At the MACE-MPA-0 (machine-learned potential) level, ScInAl2O6 [P-3m1] shows a B<sub>0</sub> of 187 GPa. According to WC, Cu<sub>2</sub>HgSiSe<sub>4</sub> [I-42m] has a B<sub>0</sub> of 76 GPa. According to SevenNet-l3i5 (machine-learned potential), Mn<sub>3</sub>Fe<sub>7</sub>Pt<sub>2</sub>Pd<sub>2</sub> [P4mm] (remark: not the ground state) has a B<sub>0</sub> of 223 GPa. Experimentally, Ti (P63/mmc) has a bulk modulus of 104 GPa (293 K). According to PBEsol, titanium [Fd-3m] has a B<sub>0</sub> of 103 GPa.